{"formula": "reaction InOCl(g) → InO(g) + Cl(g)", "xc": "PBE0-D3(BJ)//ωB97X-D3(BJ)", "remark": "not checked against measurements", "bond dissociation energy at 0 K [eV]": 3.14}
{"formula": "gas-phase dissociation SiMe3 → SiMe2 + CH3", "xc": "r2SCAN-D4//ωB97X-D3(BJ)", "remark": "not checked against measurements", "bond dissociation energy at 0 K [eV]": 2.80}
{"formula": "dissociation of gaseous SCl into S and Cl atoms", "xc": "B2GP-PLYP-D3(BJ)//ωB97X-D3(BJ)", "remark": "not checked against measurements", "bond dissociation energy at 0 K [eV]": 2.79}
{"formula": "gas-phase dissociation Rh(EtCp)(C2H4) → Rh(C2H4) + EtCp", "xc": "r2SCAN-D4//ωB97X-D3(BJ)", "remark": "not checked against measurements", "bond dissociation energy at 0 K [eV]": 3.29}
{"formula": "the gas-phase dissociation AlCl3(OH2) → AlCl3 + H2O", "xc": "ωB97M-V//ωB97X-D3(BJ)", "remark": "not checked against measurements", "bond dissociation energy at 0 K [eV]": 1.12}
{"formula": "the gas-phase dissociation WCl5(PMe3) → WCl4(PMe3) + Cl", "xc": "ωB97M-V//ωB97X-D3(BJ)", "remark": "not checked against measurements", "bond dissociation energy at 0 K [eV]": 2.55}
{"formula": "dissociation of gaseous GaCl2(NH3) into GaCl2 and NH3", "xc": "r2SCAN-D4//ωB97X-D3(BJ)", "remark": "not checked against measurements", "bond dissociation energy at 0 K [eV]": 0.97}
{"formula": "gas-phase dissociation hmds → (CH3)2SiNSi(CH3)3 + CH3", "case": "parent molecule: bis(trimethylsilyl)aminyl radical", "xc": "CCSD(T)//ωB97X-D3(BJ)", "remark": "not checked against measurements", "bond dissociation energy at 0 K [eV]": 1.52}
{"formula": "dissociation of gaseous Mo(CO)3(PH3) into Mo(CO)3 and PH3", "xc": "PBE0-D3(BJ)//ωB97X-D3(BJ)", "remark": "not checked against measurements", "bond dissociation energy at 0 K [eV]": 1.34}
{"formula": "the gas-phase dissociation AlMe2(NEt2) → AlMe2 + NEt2", "xc": "ωB97M-V//ωB97X-D3(BJ)", "remark": "not checked against measurements", "bond dissociation energy at 0 K [eV]": 4.10}
{"formula": "gas-phase dissociation nacnac → CH3NCCHC(CH3)NCH3 + CH3", "case": "parent molecule: the neutral radical of the N,N'-dimethyl-2,4-pentanediiminato ligand", "xc": "PBE0-D3(BJ)//ωB97X-D3(BJ)", "remark": "not checked against measurements", "bond dissociation energy at 0 K [eV]": 1.79}
{"formula": "gas-phase dissociation SnMe3(tBu) → SnMe3 + tBu", "xc": "B2GP-PLYP-D3(BJ)//ωB97X-D3(BJ)", "remark": "not checked against measurements", "bond dissociation energy at 0 K [eV]": 2.61}
{"formula": "dissociation of gaseous Ti(SH)2 into Ti(SH) and SH", "xc": "CCSD(T)//ωB97X-D3(BJ)", "remark": "not checked against measurements", "bond dissociation energy at 0 K [eV]": 3.88}
{"formula": "gas-phase dissociation TiMeF2 → TiF2 + CH3", "xc": "PBE0-D3(BJ)//ωB97X-D3(BJ)", "remark": "not checked against measurements", "bond dissociation energy at 0 K [eV]": 2.72}
{"formula": "reaction MoCl2(CO)(g) → MoCl(CO)(g) + Cl(g)", "xc": "r2SCAN-D4//ωB97X-D3(BJ)", "remark": "not checked against measurements; a ground state's spin is unsure", "bond dissociation energy at 0 K [eV]": 3.60}
{"formula": "gas-phase dissociation B(OEt) → B + OEt", "xc": "B2GP-PLYP-D3(BJ)//ωB97X-D3(BJ)", "remark": "not checked against measurements; a structure keeps a stray imaginary mode", "bond dissociation energy at 0 K [eV]": 6.21}
{"formula": "the gas-phase dissociation HfF2(NMe2) → HfF2 + NMe2", "xc": "CCSD(T)//ωB97X-D3(BJ)", "remark": "not checked against measurements; the spin-orbit correction may lower a closed shell slightly too much", "bond dissociation energy at 0 K [eV]": 3.82}
{"formula": "reaction RuOI(g) → RuI(g) + O(g)", "xc": "B2GP-PLYP-D3(BJ)//ωB97X-D3(BJ)", "remark": "not checked against measurements; a ground state's spin is unsure", "bond dissociation energy at 0 K [eV]": 4.91}
{"formula": "dissociation of gaseous ReO3(NH2) into ReO3 and NH2", "xc": "ωB97M-V//ωB97X-D3(BJ)", "remark": "not checked against measurements", "bond dissociation energy at 0 K [eV]": 3.94}
{"formula": "gas-phase dissociation GeCl2(NMe2) → GeCl2 + NMe2", "xc": "r2SCAN-D4//ωB97X-D3(BJ)", "remark": "not checked against measurements", "bond dissociation energy at 0 K [eV]": 1.26}
{"formula": "gas-phase dissociation Mg(NMe2)(OH) → Mg(OH) + NMe2", "xc": "PBE0-D3(BJ)//ωB97X-D3(BJ)", "remark": "not checked against measurements", "bond dissociation energy at 0 K [eV]": 2.63}
{"formula": "dissociation of gaseous PI into P and I atoms", "xc": "B2GP-PLYP-D3(BJ)//ωB97X-D3(BJ)", "remark": "not checked against measurements", "bond dissociation energy at 0 K [eV]": 2.12}
{"formula": "reaction ZrF2Cl2(g) → ZrFCl2(g) + F(g)", "xc": "ωB97M-V//ωB97X-D3(BJ)", "remark": "not checked against measurements", "bond dissociation energy at 0 K [eV]": 6.54}
{"formula": "dissociation of gaseous PtCl2(CO) into PtCl2 and CO", "xc": "r2SCAN-D4//ωB97X-D3(BJ)", "remark": "not checked against measurements", "bond dissociation energy at 0 K [eV]": 1.77}